compound	case	functional	remark	slab kinetic energy at 393.5 fs [eV]
Pt(111) without adsorbates	one impact of a neutral 6.8 eV Xe atom, incident axis tilted 45° from the surface normal, two top-layer Pt atoms 1.84 and 1.91 Å off axis, slab T = 0 K, depth from the top host atom (+ below, − above)	r2SCAN molecular dynamics	one trajectory, not a mean	1.33